CaGa2S2Se2 in Cccm, No. 66; r2SCAN (remark: without LO-TO splitting); highest phonon wavenumber at q = 0 (without LO–TO splitting) 385 cm-1
GaCl in C2/m; PET-OMAD-S+D3(BJ) (machine-learned potential) (remark: without LO-TO splitting); highest phonon wavenumber at q = 0 (without LO–TO splitting) 317 cm-1
Hf2PtAl3 in Cmmm, No. 65; PBEsol (remark: without LO-TO splitting); highest phonon wavenumber at q = 0 (without LO–TO splitting) 318 cm-1
MgSn2Zn4O7 in R3m, No. 160; MACE-MPA-0 (machine-learned potential) (remark: without LO-TO splitting); highest phonon wavenumber at q = 0 (without LO–TO splitting) 552 cm-1
Au2ZnSiS4 in I-42m, No. 121; PBEsol (remark: without LO-TO splitting); highest phonon wavenumber at q = 0 (without LO–TO splitting) 479 cm-1
Zr3Co in Cmcm, No. 63, +1.5% shear strain between [010] and [001]; r2SCAN (remark: without LO-TO splitting); highest phonon wavenumber at q = 0 (without LO–TO splitting) 217 cm-1
ordered W0.25Mo0.75Te2 in Imm2, No. 44, +3% biaxial strain in the (010) plane, other dimensions held; rVV10 (remark: without LO-TO splitting); highest phonon wavenumber at q = 0 (without LO–TO splitting) 263 cm-1
ordered Al2Se1.5S1.5 in Cm, No. 8, -1% uniaxial strain along [001]; HSE06+D3(BJ) (remark: without LO-TO splitting); highest phonon wavenumber at q = 0 (without LO–TO splitting) 527 cm-1
NbMo4 in R-3m, on the lattice of VMo4; PET-OMat-S (machine-learned potential) (remark: without LO-TO splitting); highest phonon wavenumber at q = 0 (without LO–TO splitting) 266 cm-1
ZrRhSb in F-43m, No. 216; PET-OMAD-S (machine-learned potential) (remark: without LO-TO splitting); highest phonon wavenumber at q = 0 (without LO–TO splitting) 200 cm-1
ordered Mg0.2Cd0.4Hg0.4Se in I-4m2, No. 119, -3.6% uniaxial strain along [110]; HSE06 (remark: without LO-TO splitting); highest phonon wavenumber at q = 0 (without LO–TO splitting) 301 cm-1
Ag2ZnSiO4 in Pc; HSE06 (remark: without LO-TO splitting); highest phonon wavenumber at q = 0 (without LO–TO splitting) 932 cm-1